Computed values

2×1 reconstruction of the clean Si(001) surface, reaction P (second layer) + Si (top layer) → P (top layer) + Si (second layer) (direct exchange between the top two layers; the two bonded atoms swap places directly, with no adatom or vacancy to help), 2.36 nm² surface cell / r²SCAN+rVV10 (remark: not checked against measurements; a bare dimer is flat rather than buckled in some state; its electronic state is in doubt) / activation barrier 1.43 eV
H/Si(001)-(2×1), reaction H* + H* → H2(g) (recombinative desorption; both atoms leave one Si atom) with both atoms from the first of two neighbouring top atoms that aren't dimerised (SiH-H and GeH-H), 2.36 nm² surface cell / r²SCAN+rVV10 (remark: this method missed its lab check on barriers) / activation barrier 1.96 eV / Ea,rev (from adsorbed products) 0.12 eV
amorphous organosilicate dielectric (SiCOH) averaging 0.33 methyl groups per silicon atom (simulated as Si30C10O55H30), reaction Si-O + HCl → Si-Cl + H-O of one molecule with one Si-O bond, at the bond giving the lowest saddle point located / r²SCAN on r²SCAN+rVV10 geometries (remark: barely checked against measurements; the glass is a bond-switching model; probably about 0.2 eV too low, to judge by coupled cluster on molecules) / Ea (from the molecule's lowest state next to the bond) 1.21 eV
H-covered Si0.5Ge0.5(100)-(2×1) in which both atoms of every dimer carry one H each, reaction Ge-H* + HfCl4 → Ge-HfCl3* + HCl, 1.22 nm² supercell / ωB97M-V//r²SCAN+rVV10 (remark: r2SCAN+rVV10 missed its lab check on barriers; one random arrangement of the alloy) / activation barrier from the adsorbed state 1.63 eV / energy of the transition state with respect to the separated reactants 1.00 eV